compound; space group; method; absorption cross section per unit volume of a small sphere in water from 400 to 700 nm [μm²/μm³]; absorption cross section per unit volume of a small sphere in water from 700 to 1350 nm [μm²/μm³]
Os₃Sr₂B₅; C2; r2SCAN; 11; 6.7
Ca3Au2In; P4/mmm; r2SCAN; 37; 3.8
Ac2PuN4; I4/mmm; r2SCAN; 5.4; 3.6
Rh₆BaGe₃Si; P6̄m2; r2SCAN; 15; 4.4
GaZn₅; Amm2; r2SCAN; 4.7; 2.3
Pd₃Ti₂; Cmcm; r2SCAN; 11; 6.5
HfTi2Si; Cmcm; r2SCAN; 16; 4.4
Ga₂Sr₃Si₂; Immm; r2SCAN; 12; 4.6
PtSc₂Si; P2₁/m; r2SCAN; 19; 4.5
Zn₅Nd; P6/mmm; r2SCAN; 11; 5.4
Li4Ag4Al; I4/mmm; r2SCAN; 26; 2.7
Pd₆YO₈; Fm3̄m; r2SCAN; 10; 1.5
BaAl11; I41/amd; r2SCAN; 5.7; 1.3
LaIn5; Immm; r2SCAN; 11; 2.5
SnGaRu₂; Fm3̄m; r2SCAN; 14; 12
AlZn₂Mg; Cmcm; r2SCAN; 5.7; 2.5
ZnCu₁₅; P4/mmm; r2SCAN; 28; 0.91
In₃Au₂AgYCa₂; Amm2; r2SCAN; 20; 4.0
La2Y2Si2O; I4/mmm; r2SCAN; 17; 6.3
Sc3HfAl8; P3m1; r2SCAN; 12; 4.5
In₄Ag₃Sr₂Ge; P4̄m2; r2SCAN; 21; 5.7
Pd₂MgSi₂; Fmmm; r2SCAN; 19; 5.2
Y2Au4Ga5; Fmmm; r2SCAN; 14; 3.5
AlAg₄; I4/m; r2SCAN; 27; 0.87